DFT results

r2SCAN run on ScInGa2N4 (P3m1) finished: unit-cell edge length a = 3.350 Å, c-axis length = 10.84 Å, ρ_calc = 5.597 g cm⁻³, mean nearest-neighbour distance = 2.001 Å
r2SCAN run on Mn₃Ga (Fm-3m, cubic) finished: unit-cell edge length a = 6.157 Å, ρ_calc = 6.673 g cm⁻³, mean nearest-neighbour distance = 2.666 Å [observed: Mn3Ga (D0_3, Fm-3m): a = 5.91 Å (cubic, out-of-plane parameter, film on V (001)); Mn3Ga (tetragonal, I4/mmm): density = 7184 kg/m³ (300 K, from X-ray cell)]
r2SCAN run on magnesium boron nitride (P6₃/m, hexagonal), at 6 GPa finished: unit-cell edge length a = 5.965 Å, c-axis length = 4.389 Å, ρ_calc = 3.088 g cm⁻³, mean nearest-neighbour distance = 1.725 Å, distance from nitrogen to the closest atom in its first coordination shell = 1.493 Å, longest N–neighbour distance in the first coordination sphere = 1.493 Å [observed: Mg3BN3 (hexagonal, Mg3BN3(I), low-pressure phase, P63/mmc): density = 2.39 g/cm³]
r2SCAN run on CaLaNi₂Si₄ (Amm2, orthorhombic), +3% biaxial strain in the (100) plane finished: unit-cell edge length a = 3.936 Å, b = 4.282 Å, c-axis length = 17.19 Å, ρ_calc = 4.685 g cm⁻³, mean nearest-neighbour distance = 2.533 Å, distance from silicon to the closest atom in its first coordination shell = 2.294 Å